## hydroxylated m-ZrO2(-111) at a bridging OH coverage of 4.5 nm⁻², surface Zr atom (bonded to 6 O, and to N of the adsorbate; 1.5 Å below the adsorbate-free surface's top heavy atom) beside intact adsorbed pyridine, surface concentration Γ = 0.75 nm⁻²
r2SCAN on r2SCAN+rVV10 geometries results
Bader charge of Zr (ground state): 2.65 e
Bader charge of Zr (with the core hole, counting its charge): 2.70 e